Computed values

According to DFT (r2SCAN), a •N≡Ga2Al dangling bond with the N replaced by Se, near the interface of SiO2 on polar-face Al0.25Ga0.75N (in the Al0.25Ga0.75N, 1.1 Å away from interface 2 with SiO2, nitrogen face (000-1)) (remark: one site in one model; not checked against measurements) has a passivation reaction energy (negative if exothermic) exchanging atoms with trigonal Se and N2 molecules (Fermi level at mid-gap of Al0.25Ga0.75N) of -0.41 eV.